DFT results

Ga4AgCuAs2Te4 (C222); HSE06 (remark: doubtful: it includes the strain energy of another functional's geometry); energy of mixing ΔE_mix (reference states: CuGa2AsTe2 and AgGa2AsTe2, both in space group I-4m2) 6.455 meV per atom